DFT results

wurtzite Si₀.₅Ge₀.₅ (P6₃mc, hexagonal), ε_biax = -0.8% in the (0001) plane
functional: PET-OMat-S (machine-learned potential)
strain energy per atom: 1.588 meV atom⁻¹
mean in-plane stress σ_∥ (positive = tensile): -1.484 GPa

B20 MnSi (P213), +1% biaxial strain in the (001) plane, other dimensions held
functional: PBE
remark: doubtful
strain energy per atom: 3.256 meV atom⁻¹